At the GW (G0W0@r2SCAN) level, CaCu$_{2}$SiS$_{4}$ (I-42m, No. 121) shows a calculated electronic band gap of 2.71 eV.
According to WC, Mg$_{2}$Zr$_{2}$Cd (I4/mmm, No. 139) has a calculated electronic band gap of 0.00 eV.
According to r2SCAN+SOC, Lu3HfPd4 (Cm) has a calculated electronic band gap of 0.00 eV.
At the hybrid DFT (HSE06) level, TiNb$_{3}$V$_{2}$Bi$_{2}$ (I4mm, No. 107) shows a calculated electronic band gap of 0.00 eV.
At the DFT (r2SCAN) level, K$_{4}$InI$_{5}$ (I4/m, No. 87) shows a calculated electronic band gap of 3.04 eV.
According to PBEsol+DMFT, Ni$_{2}$CuIn (P4/mmm, No. 123) has a calculated electronic band gap of 0.00 eV.
According to TASK, Li$_{2}$GeMoN$_{4}$ (I-4, No. 82) (+2% isotropic strain within the (001) plane) has a calculated electronic band gap of 2.35 eV.
According to hybrid DFT (HSE06), W$_{3}$TiCN$_{3}$ (P4mm, No. 99) (lattice fixed to that of Hf$_{3}$TiCN$_{3}$) has a calculated electronic band gap of 0.00 eV.
According to WC, SrTaN2 (R-3m) (on the lattice of CaTaN2) has a calculated electronic band gap of 0.00 eV.
At the MS0 level, Sn$_{3}$Si$_{7}$ (I-4m2, No. 119) shows a calculated electronic band gap of 0.00 eV.
At the TASK level, Ca$_{3}$Al$_{2}$Te$_{6}$ (R3, No. 146) shows a calculated electronic band gap of 1.71 eV.
At the DFT (PBEsol) level, AgC$_{2}$N$_{3}$ (Pnma, No. 62) (-1% isotropic strain within the (001) plane) shows a calculated electronic band gap of 3.23 eV.